Calculated properties

compound  symmetry  functional  remark  maximum zone-center phonon frequency (no LO-TO splitting) [cm^-1]
ordered Zr₂.₅Ti₀.₅Zn₂  P4/mmm  PET-OMAD-S (machine-learned potential)  doubtful: it relaxed to a cell whose proportions differ from the given one's by over 8%; without LO-TO splitting  218
PtV₂S₆  C2/m  rVV10  without LO-TO splitting  397
VMnRuCo  F4̄3m  PBEsol  without LO-TO splitting  252
MgVGe  P4/nmm  PBEsol  without LO-TO splitting  297
ZnSiSb₂  I4̄2d  PET-OMAD-S (machine-learned potential)  without LO-TO splitting  336
Pd5Au7  C2/m  EAM (force field)  without LO-TO splitting  161
Pt3Ni2Al  Cmmm  EAM (force field)  without LO-TO splitting  291
La₂Sc₂BiSb  I4mm  AM05  without LO-TO splitting  224
SnSi₈C  Cm  PET-MAD-S 1.6 (machine-learned potential)  without LO-TO splitting  704
Au₂SnBi₂  P2₁/m  PBEsol  without LO-TO splitting  146
Au3Ag2Sn3  P63/mcm  r²SCAN  without LO-TO splitting  150
Sr3InAlSi2  Imm2  PET-MAD-S 1.6 (machine-learned potential)  without LO-TO splitting  362
NbPd8  I4/mmm  PBEsol  without LO-TO splitting  216
Y₃CoAl₃Sn₂  P6̄2m  MACE-MPA-0 (machine-learned potential)  without LO-TO splitting  318
Ti₄Ru₅Si  P4/mmm  PBEsol  without LO-TO splitting  411
MgLaSc₂Pd₄  R3̄m  PBEsol  without LO-TO splitting  308
CaLa₂O₂  I4/mmm  MACE-MPA-0 (machine-learned potential)  doubtful: it relaxed to a cell whose proportions differ from the given one's by over 8%; without LO-TO splitting  348
Hf₅Co₄Zn  P4/mmm  r²SCAN  doubtful; without LO-TO splitting  203
Zr₄FeAg  P4/mcc  EAM (force field)  doubtful: it relaxed to a cell whose proportions differ from the given one's by over 8%; without LO-TO splitting  254
Sr5Sn2  C2/c  PET-OMat-S (machine-learned potential)  without LO-TO splitting  126
InAl4N2P3  R3m  PBEsol  without LO-TO splitting  702
ZrMoO₄  Cmmm  MACE-MPA-0 (machine-learned potential)  without LO-TO splitting  706
NaHgF3  R3c  PBEsol  without LO-TO splitting  400
MgPd₆Zn₅  Cmmm  PET-OMAD-S (machine-learned potential)  without LO-TO splitting  295
Ir₂CoPt  R3m  r²SCAN  without LO-TO splitting  258
Ni₅Ga₂Sb  I4/mmm  SevenNet-0 (machine-learned potential)  without LO-TO splitting  249
HfNbCSn  P6₃mc  PBEsol  without LO-TO splitting  620
Cr5Fe3  Cmmm  PBEsol  without LO-TO splitting  349
Co5Cu  P-6m2  PBEsol  without LO-TO splitting  300
WRh₂  I4₁/amd  PBEsol  without LO-TO splitting  244
CoPt₄Cu₅  P1̄  EAM (force field)  without LO-TO splitting  255
ZrSnS₄  Pmc2₁  PET-OMAD-S+D3(BJ) (machine-learned potential)  without LO-TO splitting  357